Formula	Space group	Case	Theory	Remark	Result
wurtzite GaN	P63mc	Cd on Ga's site next to interstitial Li, charge +1, spin 1/2, about Cs symmetry, nucleus: Li with 3 N at 1.97 Å, 5 Ga at 2.34 to 2.41 Å and 1 Cd at 2.40 Å, part of the defect, 3.95 Å from the atom with the most spin	DD-PBE0 on HSE06 geometries	-	⁷Li isotropic hyperfine coupling constant -0.28 MHz; dipolar HFCC A_dip of ⁷Li (A∥ = A_iso + 2A_dip) 0.22 MHz; CQ(⁷Li) -0.22 MHz; atomic spin population (Voronoi partitioning) 0.000 electrons
1T-HfS2	P-3m1	Ag on Hf's site	r²SCAN+rVV10	-	Bader charge of the Ag atom in charge state +1 0.68 e; Bader charge of the Ag atom in charge state 0 0.66 e; Bader charge of the Ag atom in charge state -2 0.56 e; Bader charge of the Ag atom in charge state -3 0.47 e
α-quartz GeO2	P3121	Al on Ge's site next to Si on Ge's site, charge +1, spin 1, about C1 symmetry, nucleus: O with 1 Al at 1.84 Å and 1 Ge at 1.86 Å, with the most spin	HSE06	-	p-orbital spin population in the atom's PAW sphere 0.686 electrons
gaseous Al(OEt)3	-	name: triethoxoaluminium	binary-encounter-Bethe (BEB) theory on G0W0 levels//ωB97X-D3(BJ)	not checked against measurements	total electron impact ionisation cross-section at 12 eV 0.569 Å²; total electron impact ionisation cross-section at 15 eV 2.69 Å²; total electron impact ionisation cross-section at 20 eV 8.13 Å²; total electron impact ionisation cross-section at 30 eV 16.4 Å²; total electron impact ionisation cross-section at 50 eV 23.6 Å²; total electron impact ionisation cross-section at 70 eV 25.4 Å²
product complex of the gas-phase protolysis Co(Me-amd)2 + HCOOH → Co(Me-amd)(HCOO) + HMe-amd	-	quartet; HMe-amd: N,N'-dimethylacetamidine, Me-amd: N,N'-dimethylacetamidinate	r²SCAN-D4//ωB97X-D3(BJ)	not checked against measurements	enthalpy relative to the separated reactants at 298 K -132.8 kJ/mol
amorphous SiO2 with 4.1 OH per nm²	-	band of the symmetric C-H stretch of CH3 bonded to C (2 modes per cell) at the reacting site after the step O-H* + SiMe3(NEt2) → O-SiMe2(NEt2)* + CH4, 1.5 nm² cell	rev-vdW-DF2	such values missed their lab check in r2SCAN+rVV10; one small patch, and a learned potential made the glass; the product may have lower forms	ω_harm (intensity-weighted mean) 2946 1/cm
Si dangling bond (backed by three C) with Sb in place of the Si near the interface of nitrided SiO2 on the polar faces of 4H-SiC	-	0.7 Å into 4H-SiC from interface 1, Si face (0001) of 4H-SiC against nitrided SiO2	HSE06	one site in one model; not checked against measurements	passivation reaction energy (negative if exothermic) exchanging atoms with rhombohedral Sb and Si (Fermi level at mid-gap of 4H-SiC) 0.46 eV
amorphous InGaO_x (In/Ga = 1/5)	-	O atom (bonded to 1 In and 2 Ga; 3.96 Å from the defect) at an O vacancy holding one H (charge -1; as H on metal; the missing O was bonded to 1 In and 2 Ga; nearest metals Ga at 1.7 Å, In at 1.9 Å, Ga at 2.1 Å, Ga at 3.1 Å and Ga at 3.6 Å)	r2SCAN	not checked against measurements; a learned potential made the glass; metals trap two of the electrons, and in HSE06 such forms are almost never as stable as charge +1; without the cell's charged background, about 0.2 eV higher per unit of positive charge; with the core hole its sign may differ	O 1s binding energy shift in the initial-state approximation, relative to the O mean in the pristine film -0.17 eV; initial-state O 1s core-level binding energy shift relative to the same atom in the defect-free structure 0.04 eV
amorphous InGaZnO_x (In/Ga/Zn molar ratio 10/1/1)	-	O atom (bonded to 2 In and 1 Ga; 3.59 Å from the defect) at an O vacancy with one H 2.7 Å away (charge -1; as H on metal; the missing O was bonded to 3 In; the metals nearest to the vacant site are Ga at 1.6 Å, In at 2.1 Å, In at 2.1 Å, In at 2.2 Å and In at 3.9 Å)	r2SCAN	such values missed their lab check; a learned potential made the glass; it may ionize in a larger cell; metals trap two of the electrons, and in HSE06 such forms are almost never as stable as charge +1	electric quadrupole coupling constant C_Q of the O-17 nucleus 4.48 MHz; EFG tensor asymmetry 0.40
otherwise H-covered diamond(111)	-	reaction F* + H* → HF(g) (recombinative desorption) at two neighbouring top atoms (C-F and C-H), 0.88 nm² cell	r²SCAN+rVV10	a structure isn't fully relaxed	difference in surface-normal dipole per cell, reacted surface without any gaseous product minus the step's starting surface (positive towards the vacuum) 0.03 e Å
glassy Ga2O3	-	O atom (bonded to 3 Ga at 1.80 to 1.89 Å), non-defective cell, melt-quench realization 8	HSE06 on r²SCAN geometries	such values missed their lab check; a learned potential made the glass	electric quadrupole coupling constant C_Q of the O-17 nucleus 4.64 MHz
amorphous InGaZnO_x (In/Ga/Zn molar ratio 1/3/2)	-	Ga atom (bonded to 4 O at 1.82 to 1.89 Å) (the lower in coupling of 2 such), non-defective cell, melt-quench realization 8	HSE06 on r²SCAN geometries	such values missed their lab check; a learned potential made the glass; the sign means little, as η is near 1	nuclear quadrupole coupling constant C_Q of ⁷¹Ga -22.4 MHz
tetragonal-phase (P4mm) BaTiO3 (001) capacitor with a SrO-ended SrRuO3(001) lower electrode and an Ag(001) upper electrode, shorted	-	17 cation planes, TiO2-terminated, cubic perovskite SrRuO3 and fcc Ag electrodes strained to the film, abrupt single-domain model, P down, away from the top interface	PBEsol on r²SCAN+rVV10 geometries	the same calculation in HSE06 missed its lab check; sensitive to spin; carriers spilled into the film in r2SCAN+rVV10, so barriers and fields reflect a pinned band edge, not the interface	electron injection barrier at the electrode from which the polarization points away -0.06 eV; electron barrier Φe at the interface with positive bound polarization charge 0.01 eV; p-type SBH (polarization away from the interface) 1.89 eV; p-type SBH (polarization into the interface) 1.82 eV
GaP	F-43m, no. 216	Ga PKA, one simulation of a primary knock-on atom with 4 bonds to phosphorus, 0 K cell of 144 atoms, launched with 18.8 eV roughly 3° off [100] and 53° from head-on toward a bonded neighbor, launch line passing 1.8 Å from the phosphorus atom 4.2 Å ahead	r2SCAN	not checked against measurements	stored energy E_stored of the displacement damage after structural relaxation 6.95 eV
Zn diffusion along the coincidence interface between Cu (111) and the (0001) face of β-Si3N4	-	periodic interface cell with 9:1 surface cells, 0° between the lattices, Si3N4 strain -0.3% × -0.3%	r2SCAN	this method missed its lab check; an idealized interface	diffusion activation energy along [-101], including any defect formation 1.65 eV; diffusion activation energy along [1-21], including any defect formation 1.65 eV
Si(100)-(2×1):F with one F on each dimer atom	-	etch step (*Si)SiF3 → *SiF + SiF2(g) (SiF2 leaving; once the site has reacted with 2 F2; Ge in place of one of the site's Si neighbours), surface area of 1.18 nm² per cell	rev-vdW-DF2//r²SCAN+rVV10	r2SCAN+rVV10 missed its lab check on barriers	Ea,rev (from the adsorbed products) 0.15 eV
In diffusion along the (10-11)[1-210] symmetric tilt grain boundary in hcp Ru	-	-	PBEsol	the same calculation in r2SCAN missed its lab check	migration energy of the In–vacancy pair on Ru sites along [1-210] 2.33 eV; migration energy of the In–vacancy pair on Ru sites along [10-1-2] 3.12 eV
intermediate species in the vapor-phase ligand exchange of Ti(CH3)Cl3 with Al(C2H5)3 producing Ti(C2H5)(CH3)Cl2 and Al(C2H5)2Cl	-	S = 0, new bonds formed and old bonds not yet broken	PBE0-D3(BJ)//ωB97X-D3(BJ)	not checked against measurements	enthalpy relative to the separated reactants at 298 K -47.9 kJ/mol
F/O/W(110) (14.2 F nm⁻² adsorbed after ½ ML O in threefold hollows with 2×1 order)	-	removal of one surface atom as WO2F2(g), surface area of 1.13 nm² per cell	RPBE//r²SCAN+rVV10	not checked against measurements; a rebuilt layer, which a real surface needn't reach; an upper bound	E_removal (easiest site found, any ligands from the surface) 0.89 eV
AlSb (F-43m) with Mg on 3.12% of the Al sites (5.4×10²⁰ cm⁻³)	-	periodic array of neutral dopants, at the undoped r2SCAN+rVV10 lattice, no spin-orbit coupling	LAK on r²SCAN geometries	not checked against measurements	relative band velocity at EF (doped/undoped, with the dopant-array band-folding correction) 0.96; spectral weight of the unfolded band at the Fermi surface 90 %; Mg-projected weight of the band at EF 0.7 %; projection of the pristine host band onto the atom the dopant replaces, at the Fermi surface 0.5 %
PH3 adsorbed on RuAl(110) exposing both Al and Ru atoms	-	-	detailed balance with unit sticking on r²SCAN+rVV10//rev-vdW-DF2	the same calculation in rev-vdW-DF2 missed its lab check on binding energies; some starts fell apart, so it may be short-lived; the slab's lower magnetic state isn't used	lg(k_des/s⁻¹) at T = 200 °C -3.9; lg(k_des/s⁻¹) at T = 300 °C -0.6; lg(k_des/s⁻¹) at T = 400 °C 1.7
Ir(100) with adsorbed IrF	-	-	RPBE//rev-vdW-DF2	the same calculation in rev-vdW-DF2 missed its lab check	reaction energy of formation from solid iridium, gaseous HF and gaseous H2 -0.20 eV
platinum adatom on free-standing single-layer 1T-HfSe2	-	-	r²SCAN+rVV10	depends on the cell's size; such values missed their lab check	transition level ε(2-/-) measured from the VBM 1.35 eV; transition level ε(2-/-) measured down from the CBM -0.40 eV; vacuum-referenced (-1/-2) charge transition level -4.55 eV
HI on the (110) surface of molybdenum precovered with 2.9 (CH3)3CN species per nm²	-	in-plane cell area 1.75 nm²	optB88-vdW//rev-vdW-DF2	the same calculation in rev-vdW-DF2 missed its lab check on clean surfaces; an adsorbed state may be short-lived; the clean surface's cell may differ in width	adsorption energy difference from the bare surface (positive if weaker) 0.25 eV
Si-H oxidation in Si(SiH3)(OH)2-H by H2O2 with NH3 in water (Si cluster model)	-	stepwise oxidation mechanism, with 3 additional explicit waters, etchant as a preformed complex at 1 M	ωB97M-V/C-PCM//B3LYP-D4	this method missed its lab check	relative Gibbs energy of the pre-reactive complex (25 °C, separated reactants as zero) 29.2 kJ/mol; Gibbs free energy of the first transition state (Si-O bond formation) relative to the separated reactants at 25 °C 55.0 kJ/mol; Gibbs energy of the addition intermediate at 25 °C measured from the isolated reactants 27.3 kJ/mol; ΔG(TS2) vs. separated reactants (O–H formation, Si–H and O–O scission, H transfer, 25 °C) 79.7 kJ/mol; relative free energy of the product complex (PC) at 25 °C, with the sum of the isolated reactants set to zero -422.4 kJ/mol
Ge/Ce co-substituted Pca2₁ ZrO2 (Ge on 6.25% of cation sites, Ce on 6.25% of cation sites)	-	0 GPa, Zr28Ge2Ce2O64 quasirandom supercell, single configuration, single domain, 1-axis on the long axis, 3-axis on the polarization vector as defined from cubic fluorite	LDA	not checked against measurements	elastic stiffness C44 66 GPa; elastic stiffness C55 58 GPa; elastic stiffness C66 95 GPa
zinc-blende CdTe	F-43m, no. 216	tantalum replacing cadmium (TaCd)	r²SCAN+rVV10	-	shortest Ta–Te separation, defect charge +1 2.74 Å; off-center distance of the Ta dopant, charge state +1 0.05 Å
a single Au adatom on Rh(111)	-	-	PBEsol	the same calculation in r2SCAN+rVV10 missed its lab check on metal adatoms	adatom binding energy relative to the free atom (negative = bound) -3.373 eV
a free-standing (-111) film of 5 cation layers cut from monoclinic (P21/c) HfO2	-	with 4 × (O replaced by NH) on each face per 44 Å² cell	r²SCAN+rVV10	not checked against measurements	(d_1,2 − d_bulk)/d_bulk for cation planes numbered from the surface (mean over both sides of the slab) -0.6 %; (d_2,3 − d_bulk)/d_bulk for cation planes numbered from the surface (mean over both sides of the slab) 0.3 %
cubic Y2O3	-	calcium–vacancy complex (CaY–VO), q = -1, Y site (6 × O, 2.28 Å)	r2SCAN	such values missed their lab check	initial-state O 1s core-level binding energy shift relative to the pristine crystal for an atom 3.8 Å from the defect center -0.18 eV
hydroxylated wurtzite ZnO(0001), with 5.6 bridging OH per nm²	-	surface Zn atom (bonded to 3 O, and to O of the adsorbate; 1.3 Å below the adsorbate-free surface's top heavy atom) beside the adsorbed product of the step O-SnMe3* + H2O → O-SnMe2(OH)* + CH4 (earlier: SnMe4 binds at O-H and loses Me as CH4), coverage 0.92 per nm²	HSE06 ΔSCF on r²SCAN+rVV10 geometries	its lab check passed, but had no case like this; the slab has an unscreened polarization field; the slab's own field lowers the top's lines by roughly 0.2 eV against the substrate's; its calibration, in a metal, may not carry over; the product may have lower forms	BE(Zn 2p3/2) relative to E_vac of the surface prior to adsorption (single-line experimental calibration) 1024.21 eV
monoclinic ZrO2	-	silicon–oxygen complex (Si_Zr–O_i), charge -1, spin 1/2, about C1 symmetry, nucleus: Si with 4 O at 1.63 to 1.65 Å, part of the defect, 1.63 Å from the atom with the most spin	HSE06	this charge is never the stable one; the isotropic part lacks core polarization	Fermi-contact hyperfine coupling a for silicon-29 8.53 MHz; ²⁹Si anisotropic HFCC A_aniso (A∥ = A_iso + 2A_aniso) -2.24 MHz